rhombohedral Mg5SSeTe3 (space group R3m) by r²SCAN -> hole effective mass mh* harmonically averaged over directions 0.529 m_e
tetragonal BeCu2GeSe4 (space group I-42m) by LDA -> theoretical band gap 0.00 eV
GeSi6C3 (space group R3m), at 4.5 GPa by rev-vdW-DF2 -> density of states within about 0.2 eV of the Fermi energy 0.292 states/eV per atom
trigonal Mg6SSeTe4 (space group P3m1) by mBEEF -> theoretical Eg^dir 2.697 eV
cubic CuVO3 (space group Im-3), ε_biax = -1% in the (001) plane by SevenNet-l3i5 (machine-learned potential) -> volume per atom 9.9 Å3/atom
tungsten disulphide, atomically thin sheet by HSE06 -> electron affinity 4.01 eV
rhombohedral LiRuS3 (space group R-3) by rVV10 -> volume per atom 17.7 Å3/atom
trigonal Co6NiGe2Si2 (space group P3m1) by SevenNet-l3i5 (machine-learned potential) -> Hill-averaged shear modulus GH 38.23 GPa, Hill Young's modulus EH 106.7 GPa, second-order elastic constant C11 235.3 GPa, second-order elastic constant C12 178.0 GPa, second-order elastic constant C13 103.6 GPa, second-order elastic constant C33 294.4 GPa